Computed values

Within PBEsol+DMFT at 600 K, Al1 La3 Ni1 Se7 (P6$_3$) (double counting: following, bands: pbesol, kelvin: 600) is found to have a share of the density of states projected onto magnetic ions at the poorer edge of that gap of 18 %.
Within HSE06, on r2SCAN's cells, corundum-type rhodium(III) oxide is found to have a rate of change of the HSE06 band gap with pressure of 6.7 meV per GPa and a HSE06 bandgap deformation potential dE_g/dlnV of -1.67 eV.
Within r²SCAN, Cr1 Mo2 Ni3 Si3 (Pnma) is found to have a cell volume per atom of 12.5 Å³ per atom.
Nb1 O5 V1 (Pnma) was studied in r²SCAN, where its theoretical density equals 3.60 g cm⁻³, its formation energy ΔE$_{cp}$ relative to the most competing phases equals 23 meV atom⁻¹ and its atomization energy per atom equals 6.31 eV/atom.
Re5Os4B (P-6m2) (no spin) was studied in r²SCAN, where its cell volume per atom equals 13.6 Å³ per atom.
Nb1 O6 Sr1 V1 (Pna2$_1$) was studied in r²SCAN, where its cell volume per atom equals 12.9 Å³ per atom.
Within r2SCAN+rVV10, IrSe$_3$ (iridium triselenide) (P-1) (nonmagnetic calculation) is found to have a cell volume per atom of 20.0 Å³ per atom.
T′-phase neodymium cuprate was studied in r²SCAN, where its formation enthalpy equals -2.83 eV/atom.
Ge5 Mn3 Ni24 (001) (P4/mmm) was studied in r²SCAN, where its surface energy equals 2.17 J m-2.
Within r²SCAN, As4 Nb2 Sr3 (Pnma) is found to have a calculated E$_g$ of 0.00 eV.
Within r²SCAN, C1 Fe1 Nb2 (R-3m) is found to have a net magnetization of 0.56 Bohr magnetons per atom.
Within r2SCAN+U, Mg2 Mn1 O4 V1 (P2/m) is found to have a net magnetization of 0.00 Bohr magnetons per atom.
Within r2SCAN+rVV10, Ba2 Hf1 Nb1 Te6 (P-1) is found to have a cell volume per atom of 33.9 Å³ per atom.
Within r²SCAN, Cu1 N3 Zr2 (P2/c) is found to have a net magnetization of 0.00 Bohr magnetons per atom.
CuZrO$_3$ (copper zirconate) (P2$_1$) was studied in r²SCAN, where its maximum local magnetic moment equals 0.58 μ_B, its saturation magnetization equals 0.00 T and its lowest energy among non-FM spin configurations, referenced to FM equals -67 meV per magnetic atom.
Within r2SCAN+U+rVV10, MnRuO3(SO4) (Cmc21) (remark: the magnetic order is undecided) is found to have a maximum local magnetic moment of 3.93 μ_B, a saturation magnetization of 0.19 T and a lowest energy among non-FM spin configurations, referenced to FM of -188 meV per magnetic atom.